Calculations on a neutral As vacancy (site 4 of 5) in Ga2In3As5 [Cm] (40-atom cell, from the pure elements) with PBEsol+D3(BJ) (remark: doubtful: it includes the strain energy of another functional's geometry) yield a defect formation energy of 2.72 eV.
Calculations on ordered Sn₀.₂₅Ge₀.₁₂₅Si₀.₆₂₅ [Amm2, orthorhombic] with LDA yield an arithmetic mean of the Voigt and Reuss shear moduli of 51.26 GPa, a Young's modulus (Voigt–Reuss–Hill average) of 126.0 GPa, a maximum zone-centre phonon frequency ω_max of the modelled cell of 472.2 1/cm, an energy relative to the composition-weighted average of Ge₃Si₅ and Sn₃Si₅ in their Amm2 forms of -11.37 meV/atom, a Poisson's ratio (Voigt–Reuss–Hill average) of 0.229 and an empirical-model Hv of 7.740 GPa.
Calculations on S at the Cl position (SCl) in Cl1 Cs1 F1 H1 [Ima2, orthorhombic] (1 in 8) with r2SCAN+D4 yield a calculated widest DOS gap near the Fermi level E_F of 3.127 eV and a calculated highest occupied to lowest unoccupied eigenvalue gap of 1.331 eV.
With PBEsol+D3, we obtain for the (100) surface of Mg2SnO4 [Pbam] (13.0 Å film) (remark: doubtful: it includes the strain energy of another functional's geometry) a surface formation energy of 2.01 J m⁻².
With PBE+D3(BJ), we obtain for a neutral Mo vacancy (site 3 of 4) in Mo4S4Se3Te [P3m1] (36-atom cell) an average nearest-neighbor outward relaxation at the defect site of 0.020 Å and a maximum host-atom displacement Δr_max of 0.184 Å.
With PBE+D3(BJ), we obtain for a (100)-oriented surface of Cd2 S2 Se1 Zn1 [Imm2, orthorhombic] (4.1 Å film) (remark: doubtful: it includes the strain energy of another functional's geometry) a surface formation energy of 0.47 J m⁻².
With PBEsol+D3(BJ), we obtain for a two-dimensional structure of δ-GaSe [P6₃mc, hexagonal] (1 layer) an electron affinity χ of 3.61 eV. In experiments on GaSe (phase not stated), the electron affinity is 3.35 eV.
With GGA-PBEsol, we obtain for a neutral La vacancy in LaH2F [P6/mmm] (32-atom cell, from the pure elements) a defect formation energy of 10.87 eV.